Computed values

WC gives monoclinic LaNa$_{2}$S$_{3}$ScSe (Pm, monoclinic) a cell volume per atom of 23.3 Å3/atom. SevenNet-0 (machine-learned potential) predicts that hexagonal B$_{4}$CaV (P6/mmm, hexagonal) has a cell volume per atom of 9.8 Å3/atom.